PET-OMat-S (machine-learned potential) gives Ni₂Pd₃Au (Cmmm) a bulk modulus of 166 GPa. rigid-ion Morse (force field) gives BaLi₂O₂ (I4₁/amd) a cell volume per atom of 16.3 Å³ per atom. r2SCAN predicts that Zr₄Co₄NiPd (Pmmm) (superlattice period 1 + 1) has an average bond length from Pd to its 4 closest atoms of 2.527 Å. r2SCAN predicts that CoNiAlSi₂ (P2/c) (superlattice period 2 + 2) has a ΔHf of -0.48 eV per atom. MACE-MPA-0 (machine-learned potential) predicts that BaMg₂Co (Cmcm) has a ΔHf of 0.14 eV per atom. PBEsol gives Mn₂FeNi (Cmmm) (remark: doubtful) a N(E) within ~0.4 eV of EF of 1.334 states/eV per atom, a spin polarization near the Fermi level of 21.88 % and a largest on-site spin moment of 1.148 μ_B. r2SCAN gives Fe2RuRhPt2 (P4mm) (1 + 1 superlattice) (remark: not the ground state; doubtful) a ΔHf of -0.10 eV per atom. r2SCAN+SOC predicts that La₂Y₂GePTe₂ (Cmm2) (superlattice period 2 + 2) (remark: doubtful: it includes the strain energy of another functional's geometry) has a ΔHf of -1.54 eV per atom. LDA gives a sheet of SiS2 (two layers, parallel, S over S) a valence band maximum below the vacuum level of 6.59 eV. PBEsol gives SrCaMgH₆ (P3m1) (superlattice period 1 + 1) a cell volume per atom of 10.9 Å³ per atom. PBEsol predicts that ErPdAsP (P4/nmm) has a N(E) within ~0.4 eV of EF of 1.654 states/eV per atom, a spin polarization near the Fermi level of -61.53 % and a largest on-site spin moment of 2.527 μ_B. BLYP predicts that YPd₂SiP (I4mm) has a N(E) within ~0.4 eV of EF of 0.369 states/eV per atom. r2SCAN+rVV10 gives LaRuGe (P4/nmm) a cell volume per atom of 21.8 Å³ per atom. HSE06 gives Cu₂AlGaTe₄ (I4̄) (superlattice period 1 + 1) a cell volume per atom of 27.6 Å³ per atom. mBEEF predicts that a two-dimensional crystal of InSb₂Se (bilayer, 180° twist, Sb on top of Se) (remark: doubtful) has an electron work function of 5.53 eV. HSE06 predicts that Pt₃PdCoNiSi₆ (Pm) has a cell volume per atom of 13.2 Å³ per atom.